{"formula": "SnIn₂CdN₄", "sg": "Pmc2₁", "xc": "r²SCAN+rVV10", "net magnetic moment μ [μB per atom]": 0.00}
{"formula": "V₃Sr₅O₁₃", "sg": "P6̄", "xc": "r²SCAN+rVV10", "net magnetic moment μ [μB per atom]": 0.00}
{"formula": "Be₂TeSe", "sg": "Pna2₁", "xc": "r²SCAN+rVV10", "net magnetic moment μ [μB per atom]": 0.00}
{"formula": "ZnRb₂Cl₄", "sg": "Pnma", "xc": "r²SCAN+rVV10", "net magnetic moment μ [μB per atom]": 0.00}
{"formula": "IrAu7Zn8Sn8", "sg": "P-42m", "xc": "r²SCAN", "net magnetic moment μ [μB per atom]": 0.00}
{"formula": "AcLaN₂", "sg": "Pmm2", "xc": "r²SCAN+rVV10", "net magnetic moment μ [μB per atom]": 0.00}
{"formula": "Zn₃CuS₄", "sg": "I4̄2m", "xc": "r²SCAN", "net magnetic moment μ [μB per atom]": 0.00}
{"formula": "TcRe₄C₃", "sg": "P6₃/mmc", "xc": "r²SCAN", "net magnetic moment μ [μB per atom]": 0.00}
{"formula": "Mo₁₁Ta₁₂CuO₄₈", "sg": "Cmmm", "xc": "r²SCAN+U", "net magnetic moment μ [μB per atom]": 0.00}
{"formula": "SnHgCu₂Se₃S", "sg": "Cm", "xc": "r²SCAN+rVV10", "net magnetic moment μ [μB per atom]": 0.00}
{"formula": "GeIrO₄", "sg": "Pmma", "xc": "r²SCAN", "net magnetic moment μ [μB per atom]": 0.00}
{"formula": "CsCuThTe3", "sg": "Cmcm", "xc": "r²SCAN", "net magnetic moment μ [μB per atom]": 0.00}